First-principles data

When a thin film exposing the (100) face of Mg3 Si2 (around 8 Å in thickness) is calculated with TM, the electron work function is 3.8 eV.
When the (010) surface of Ca4AgCuN2 [Amm2] (8.8 Å film) is calculated with r2SCAN, the surface formation energy is 1.1 J m-2.
We ran HSE06 on Ge2 Pt5(001) [C2/c, No. 15] (11.1 Å slab) (remark: doubtful: it includes the strain energy of another functional's geometry) and found that its surface formation energy is 1.7 J m-2.
We ran r2SCAN on As6 Ge3 Li2 Si1 [P1, No. 1] and found that its transverse sound velocity v_t of the polycrystalline aggregate is 2.519 km/s and its Debye temperature from elastic constants is 295.1 K.
When Ca1 In2 La1 Pt4 [P6̄m2, No. 187] is calculated with HSE06 (remark: doubtful: it includes the strain energy of another functional's geometry), the formation energy from the elements is -1.0 eV per atom.
When Pt5 Rh4 Zn1(110) [P4/mmm, No. 123] (5.8 Å slab) is calculated with r2SCAN, the avg. NN distance r_NN is 2.653 Å, the slab thickness between the outermost nuclei is 4.365 Å and the minimum interatomic distance is 2.590 Å.
When tantalum at the hafnium position (Ta_Hf) (6-fold site) in Hf10 Sb4 Sn1 V1 [C2, No. 5] (site fraction 1/20) is calculated with r²SCAN+SOC (remark: doubtful: it includes the strain energy of another functional's geometry), the substitutional energy is 0.5 eV.
We ran v2-sregTM on Pt1 Zn3(100) [I4/mmm, No. 139] (9.3 Å slab) and found that its electron work function is 4.5 eV.
We ran PBEsol on a 2D sheet of O1 Sb1 Se1 and found that its theoretical largest energy gap near the Fermi level is 1.177 eV and its theoretical HOMO-LUMO gap is 1.177 eV.
We ran HSE06 on S substituting for Se (next to 3 Li, 2 Mn and 1 Sc) in Li2ScMnSe4 [P2/m] (1 in 16) (remark: doubtful: it includes the strain energy of another functional's geometry) and found that its substitutional energy is -0.2 eV.
We ran LDA on C4 Ge4 Si3 Sn5 [Cm, No. 8] (remark: doubtful: it includes the strain energy of another functional's geometry) and found that its formation energy from the elements is 0.4 eV per atom.
We ran HSE03 on Ag1 Pt6 Sn1 [P4/mmm, No. 123] and found that its average DOS within approximately ±0.4 eV of the Fermi level is 0.721 states/eV per atom.
We ran HSE06 on niobium at the hafnium position (Nb_Hf) (13-fold site) in Hf6 Rh1 Sn2 [P6̄2m, No. 189] (site fraction 1/18) and found that its average DOS within approximately ±0.4 eV of the Fermi level is 0.555 states/eV per atom.
We ran PBEsol on Al1 Ru2 Ti1 [P4/mmm, No. 123] and found that its theoretical energy band gap is 0.0 eV.
When a neutral Zn vacancy in Pt5Pd2Zn [C2/m] (32-atom cell) is calculated with PBEsol, the average DOS within approximately ±0.4 eV of the Fermi level is 1.058 states/eV per atom.
We ran PET-MAD-S 1.6 (machine-learned potential) on Cd1 Fr1 P1(100) [P4/nmm, No. 129] (9.0 Å slab) and found that its surface formation energy is 0.4 J m-2.